When the (10-10) surface of YCrTeO6 (P-31c) (ending in Cr (out of CrTe) over half a plane of O, half a plane of O, Te (out of CrTe) and Y2O4, from the bulk band edges) is calculated with r2SCAN+U, the ionization potential is 5.8 eV.

We ran RPA+ on r2SCAN's orbitals on O vacancy diffusion in rhombohedral yttrium oxyfluoride (charge state +2) (remark: not checked against measurements) and found that its migration barrier for a nearest-neighbor hop of 2.78 Å is 0.88 eV.

When the Br_Se defect in Cu2TiSe3 (C2/m, monoclinic) (4i site, fractional coordinates 0.09, 0, 0.84, growth regime where this defect forms most readily) is calculated with r2SCAN with HSE06 band edges (remark: further charges may be stable), the formation energy in the +1 charge state with the Fermi level at the valence band maximum is 0.19 eV and the formation energy in the 0 charge state with the Fermi level at the valence band maximum is 0.93 eV.

We ran r2SCAN on a random alloy of Ni2.25Nb0.75P (I-4) (remark: The cell didn't keep the structure that is given, since its atoms moved up to 1.5 Å from their sites and it was strained by 15%, so its values are those of a distorted form) and found that its mean atomic volume is 12 Å^3/atom.

We ran r2SCAN on FeRuO4 (P2_1/c, monoclinic) and found that its ΔE_f is -1.3 eV/atom.

We ran r2SCAN on the (100) surface of lithium yttrium tungstate (P2/c, monoclinic) (terminated by O over a half-occupied layer of Li and O, from the bulk band edges) and found that its ionization potential is 7.6 eV.

When the (100) surface of SmCu4Ag (F-43m, cubic) (terminated by a half-occupied layer of Ag over 2 Cu) is calculated with r2SCAN, the out-of-plane displacement of outer silver atoms (positive away from the slab centre) is -0.26 Å.

We ran r2SCAN with HSE06 band edges on vanadium at the Mg position in MgGa2SiAs4 (I-42m, tetragonal) (at the chemical potential limit most favorable to the defect) (remark: further charges may be stable) and found that its formation energy in the +2 charge state with the Fermi level at the valence band maximum is 0.90 eV, its formation energy in the +1 charge state with the Fermi level at the valence band maximum is 0.44 eV, its formation energy in the 0 charge state with the Fermi level at the valence band maximum is 1.31 eV, its formation energy in the -1 charge state with the Fermi level at the valence band maximum is 3.13 eV and its formation energy in the -2 charge state with the Fermi level at the valence band maximum is 5.36 eV.